[LDA] B2 MnV(110) surface, 4.1 Å film (remark: doubtful): surface energy σ = 3.53 J m⁻²